When the (0001) MgHfBr6 surface (space group P-31c) is calculated with r2SCAN+rVV10, the surface energy σ is 0.10 J m⁻².

When Ba3Pd2Sn2 (space group Pbcm) is calculated with DFT-r2SCAN, the magnetization M is 0.00 μB per atom.

We ran DFT-r2SCAN on ScCd2 (space group Cmcm) and found that its formation energy per atom is -0.14 eV/atom.

We ran DFT-HSE06 on Mg6SeS5 (space group C2/m) and found that its calculated Eg (direct) is 3.65 eV and its calculated band gap with SOC is 3.50 eV.

When CaMg4Zn2 (space group Cmmm) is calculated with r2SCAN+rVV10, the formation energy per atom is -0.12 eV/atom.

When dicalcium ruthenate (space group Pbca) is calculated with r2SCAN+rVV10, the mass density is 4.68 g/cm³, the energy above the convex hull of competing phases is 27 meV atom⁻¹ and the cohesive energy is 5.65 eV/atom.

We ran DFT-r2SCAN on MgS2O7 (space group P-1) and found that its modulus of elasticity in shear is 21 GPa and its modulus of elasticity in tension is 54 GPa.

When a neutral Ge vacancy in TlGeI3 (space group Pnma) is calculated with r2SCAN+rVV10, the M_tot(with vacancy) − M_tot(pristine) is 0.00 Bohr magnetons.

When Cu2InBSe4 (space group I-4) is calculated with an optimally tuned hybrid (PBE-based, with a spin-orbit correction), the offset of the lowest direct gap above the band gap, calculated with the optimally tuned hybrid is 0.00 eV.

We ran DD-r2SCANH with spin-orbit coupling on α'-Sr2SiO4 (space group Pnma) and found that its calculated Eg is 8.07 eV.

We ran r2SCAN+rVV10 on the (100) surface of Ho2TeSe2 (space group Fddd) and found that its surface energy σ is 0.60 J m⁻².

When Rb2TeO3 (space group P-3) is calculated with DFT-HSE06, the calculated Eg (direct) is 5.00 eV, the calculated band gap with SOC is 4.83 eV, the mass density is 4.08 g/cm³ and the energy above the convex hull of competing phases is -108 meV atom⁻¹.

We ran DFT-r2SCAN on the (10-17) surface of SrGa2Sb2 (space group R-3m) and found that its surface energy σ is 0.55 J m⁻².

When the (10-2) surface of Pd5Se4 (space group P21/c) is calculated with DFT-r2SCAN, the DFT-r2SCAN adsorption energy of atomic oxygen is 1.66 eV, the OH adsorption energy (r2SCAN) is 0.79 eV and the r2SCAN adsorption energy of O relative to that of OH is 0.86 eV.

When the (001) ordered Ga0.25Al0.75N surface (space group Pm) is calculated with DFT-r2SCAN, the semilocal EA is 2.05 eV and the E_vac − E_VBM (semilocal DFT) is 6.21 eV.

We ran r2SCAN0 on KCa26O27 (space group Fm-3m) and found that its mass density is 3.37 g/cm³ and its energy above the convex hull of competing phases is 52 meV atom⁻¹.